crystal, space group, system, functional, remark, result
Lu-substituted polar orthorhombic HfO2 with Lu on 6.25% of cation sites and 1.56% of the O sites vacant to compensate it, -, "clamped to the polar phase's (001) plane at 0% biaxial strain, in its own lowest orientation, one quasi-random Hf30Lu2O63 cell", r²SCAN+rVV10, -, "Q_Bader(Lu), mean 2.21 e; Q_Bader(Hf), mean 2.73 e; Q_Bader(O), mean -1.37 e"
polar orthorhombic (Pca21) ZrO2 with La on 3.12% of the cation sites and H on 1.56% of the anion sites, -, "stress-free, one quasi-random Zr31LaO63H cell, uniform polarization reversal with the polar and spacer layers swapping roles", HSE06 on r²SCAN+rVV10 geometries, -, calculated electronic band gap (at the transition state) 5.57 eV
alpha-quartz O2Si, -, "complex of Hf substituting for Si and S substituting for O (HfSi–SO), charge +3, spin 1/2, about C1 symmetry, nucleus: S with 1 O at 1.58 Å and 1 Si at 2.34 Å, part of the defect and with the most spin", DD-PBE0 on HSE06 geometries, the isotropic part lacks core polarization, ³³S Fermi contact hyperfine coupling 49.0 MHz; ³³S anisotropic hf interaction constant b (A_parallel = a_iso + 2b) 83.6 MHz
gaseous W(SiH3)(CH3)5, -, -, ωB97X-D3(BJ), -, magnitude of the dipole moment 2.54 D
isolated F atom on unsupported monolayer WSe2 (1H phase) with one upper-surface Se vacancy, -, -, rev-vdW-DF2 on r²SCAN+rVV10 geometries, barely checked against measurements, "energy released on binding the free atom at its most stable site 4.26 eV; adsorption energy referenced to ½ F2, at the deepest site -3.09 eV; energy relative to an adatom on the pristine sheet, at its deepest site -2.32 eV"
NiSi2, Fm-3m, Sb substituting for Si (SbSi), DFT (r2SCAN), -, Bader charge on Sb 0.29 e; μ(Sb) 0 μB; relaxation volume 14.3 Å³; nearest Sb–Ni separation 2.46 Å; nearest Sb–Si separation 2.79 Å
CoSi2, Fm-3m, "one excess Ga atom, having taken the site of one Co, which it pushed off", DFT-PBEsol, not checked against measurements; probably only metastable against splitting into two defects, defect formation energy relative to the lowest-energy Ga site at the Co-rich limit where a native defect becomes spontaneous 1.10 eV; defect formation energy relative to the lowest-energy Ga site at the Si-rich limit where a native defect becomes spontaneous 1.02 eV; relative formation energy of Ga (most stable site = 0) at chemical potentials midway between the two limits 0.89 eV
CZr, Fm-3m, Zn substituting for Zr (ZnZr), DFT (r2SCAN), not checked against measurements, solution energy of Zn relative to bulk Zn and bulk Zr 6.60 eV
near-interface C_O plus F in an a-SiO2/a-InGaZnO4 stack, -, 5.4 Å into the amorphous InGaZnO4 from interface 1, HISS, one site in one model; includes a wider rearrangement of the stack; an unsure charge correction; not checked against measurements, "detachment energy of fluorine as a free atom, with the charge state staying at +3 6.30 eV; binding energy E_b referenced to an isolated F atom, positive for a bound state, for the Fermi level at the conduction band minimum of amorphous InGaZnO4 5.24 eV"
β-Ga2O3, -, "complex of Cl substituting for O and Li substituting for Ga (ClO–LiGa), charge +1, spin 1, on the Ga site with 4 O at a mean 1.84 Å and the O site with 3 Ga at a mean 1.91 Å, about Cs symmetry, nucleus: Ga with 6 O at 1.93 to 2.07 Å, 1.99 Å from the atom with the most spin, mean of 2 alike", DD-PBE0 on HSE06 geometries, -, C_Q(⁶⁹Ga) 11.6 MHz; atomic spin population (Voronoi partitioning) -0.006 electrons
CW, P-6m2, "Sn diffusing by the vacancy mechanism, on W's site, paired with a vacancy of W", optB86b-vdW on r²SCAN geometries, the same calculation in r2SCAN missed its lab check, activation energy for diffusion with a frozen-in vacancy concentration 3.25 eV
reaction MoH2Cp2* → MoHCp2* + H* on Si-terminated tetragonal MoSi2(112) precovered with 4.8 I per nm², -, 1.65 nm² cell, r²SCAN+rVV10//rev-vdW-DF2, "the same calculation in rev-vdW-DF2 missed its lab check on clean surfaces' barriers; the surface itself rearranges; the layer rearranges into a higher form than its reference, and a lower one may exist; the clean surface was searched harder than the layer", difference in gas-referenced transition-state energy between the covered and clean surfaces (covered − clean) 0.64 eV